MVS predicts that Y2S2BrI in #25 (remark: doubtful) has a conduction-band effective mass of 0.75 m₀.
PBEsol predicts that Al5N2PAs2 in #8 (remark: doubtful) has a conduction-band effective mass of 0.36 m₀.
r2SCAN+D3(BJ) predicts that In2Se2S in #8 has a conduction-band effective mass of 0.14 m₀.
r2SCAN+D3(BJ) gives VNbO5 in #11 (remark: doubtful) a conduction-band effective mass of 1.21 m₀.
r2SCAN-L gives Ca2Sr2Sb2S in #139 a conduction-band effective mass of 0.30 m₀.
PBEsol gives Zn2SiGePAs3 in #1 (remark: doubtful) a conduction-band effective mass of 0.16 m₀.
r2SCAN+D3(BJ) predicts that InRb2CsI6 in #146 has a conduction-band effective mass of 0.86 m₀.
r2SCAN predicts that CsAuBr6 in R-3 (remark: doubtful) has a conduction-band effective mass of 1.71 m₀.